DFT results

| formula | space group | method | calculated energy band gap [eV] |
|---|---|---|---|
| V12CrSi3 | Pmmm | r2SCAN | 0.00 |
| CeOsGeH2 | No. 63 | HSE06 | 0.00 |